Simulation summary

With DD-PBE0, we obtain for an intact O2 molecule in the interstitial space of amorphous In–Ga–Zn oxide (In/Ga/Zn = 1/1/2) (site beside a cavity, triplet O2 when q = 0, no metal–O bond at either end) (remark: a learned potential made the glass; not checked against measurements, and a related check on crystals missed; one site in one model) an effective correlation energy U_eff of -0.11 eV.
Calculations on an intact O2 molecule in the interstitial space of amorphous In–Ga–Zn oxide (In/Ga/Zn = 1/3/2) (site beside a cavity, triplet O2 when q = 0, no metal–O bond at either end) with DFT (r2SCAN) (remark: a learned potential made the glass; not checked against measurements, and a related check on crystals missed; one site in one model) yield an effective correlation energy U_eff of -0.22 eV.
With DFT (r2SCAN), we obtain for an interstitial O2 molecule in amorphous In-Zn oxide (In:Zn = 1:2) (at a site beside a void where it rests at charge 0 as a triplet O2 molecule, with O bonded to no metal, and O bonded to no metal) (remark: a learned potential made the glass; not checked against measurements, and a related check on crystals missed; one site in one model) an effective correlation energy U_eff of -0.13 eV.
Calculations on V_O near the orthorhombic Hf0.5Zr0.5O2(100)/amorphous SiO2 interface (d = 1.8 Å from interface 1 into the orthorhombic Hf0.5Zr0.5O2 layer, nearest neighbours 2 Hf, 1 Zr) with HISS (remark: one site in one model; the same calculation in HSE06 missed its lab check) yield an effective correlation energy U (negative for negative-U behavior), charge state 0 of 1.29 eV and an effective correlation energy U (negative for negative-U behavior), charge state -1 of -0.09 eV.
With DD-PBE0, we obtain for a hole-induced peroxide defect (self-trapped holes, net charge +2) in amorphous In-Ga-Zn oxide of atomic ratio In:Ga:Zn = 1:3:6 (within a few Å of an O site at EV, initial d(O–Zn) = 1.87, 1.91, 1.92 Å) (remark: a learned potential made the glass; not checked against measurements, and a related check on crystals missed; a single hole may be bound too weakly; one site in one model) an effective correlation energy U_eff of -0.04 eV.
Calculations on O vacancy near the amorphous HfO2/amorphous InGa3Zn2O8 interface (interface 1, depth 4.1 Å into a-InGa3Zn2O8, CN(Ga) = 1, CN(In) = 2) with TASK (remark: one site in one model; a nearby site is lower; a lower structure may be missing; the same calculation in HSE06 missed its lab check) yield an effective correlation energy U (negative for negative-U behavior), charge state +1 of -0.73 eV.
With HISS, we obtain for a regular Si-Si bond near the interface of SiO2 on Si(001) (model 3) (1.6 Å into the Si from interface 1, at a site bonded to 1 O + 3 Si) (remark: one site in one model; the same calculation in HSE06 missed its lab check) an effective correlation energy U (negative for negative-U behavior), charge state +1 of -0.89 eV.
With DD-PBE0, we obtain for N on O's site in amorphous In-Ga-Zn oxide (In:Ga:Zn = 1:4:1) (mean over sites) (remark: a learned potential made the glass; not checked against measurements, and a related check on crystals missed; a single hole may be bound too weakly) an effective correlation energy U_eff of 0.06 eV.
With hybrid DFT (HSE06), we obtain for the N dopant at the O site of amorphous In-Ga-O with cation ratio In:Ga = 3:1 (at an O site with original In–O bond lengths of 2.14, 2.19 and 2.28 Å) (remark: a learned potential made the glass; not checked against measurements, and a related check on crystals missed; a single hole may be bound too weakly; one site in one model) an effective correlation energy U_eff of -0.48 eV.
Calculations on an H interstitial near the interface of pseudomorphic Al0.25Ga0.75N with GaN(0001) (2.5 Å into the Al0.25Ga0.75N from interface 1, the Ga face, (0001), of GaN against Al0.25Ga0.75N, bonded to 1 Ga + 1 N at charge +1, bonded to 1 Al + 2 Ga at charge -1) with DFT (r2SCAN) (remark: one site in one model; its depth differs with its charge; the same calculation in HSE06 missed its lab check) yield an effective correlation energy U (negative for negative-U behavior), charge state 0 of -1.50 eV.
Calculations on a near-interface V_O at the cation-terminated In0.5Ga0.5As(001)/Al2O3 interface (0.8 Å into the amorphous Al2O3 from interface 2, the lower cation-terminated (001) face of In0.5Ga0.5As against Al2O3, at a site bonded to 1 Al + 1 Ga + 1 In) with DFT (r2SCAN) (remark: one site in one model; includes a wider rearrangement of the stack; a lower structure may be missing; the same calculation in HSE06 missed its lab check) yield an effective correlation energy U (negative for negative-U behavior), charge state +1 of -0.47 eV.
With hybrid DFT (HSE06), we obtain for O_i defect in amorphous In-Zn oxide, cation ratio In:Zn = 1:1 (at a site where it rests at charge 0 as a peroxide ion, with O bonded to Zn at 1.97 Å, In at 2.33 Å, In at 2.40 Å, and O bonded to In at 2.17 Å, Zn at 2.35 Å, In at 2.38 Å) (remark: a learned potential made the glass; not checked against measurements, and a related check on crystals missed; a single hole may be bound too weakly; one site in one model) an effective correlation energy U_eff of -0.72 eV.